cubic carbon (Fd$\bar{3}$m, No. 227), under a constant hydrostatic pressure of 8 GPa, in shear on (111) along [11-2], other stresses relaxed, stress and strain counted from the hydrostatic state / DFT-r2SCAN / bond length d of the most stretched C–C pair at a shear strain of 0% 1.532 angstrom / bond length d of the most stretched C–C pair at a shear strain of 1.4% 1.537 angstrom / bond length d of the most stretched C–C pair at a shear strain of 3.5% 1.546 angstrom / bond length d of the most stretched C–C pair at a shear strain of 7% 1.559 angstrom / bond length d of the most stretched C–C pair at a shear strain of 10.5% 1.573 angstrom / bond length d of the most stretched C–C pair at a shear strain of 14% 1.586 angstrom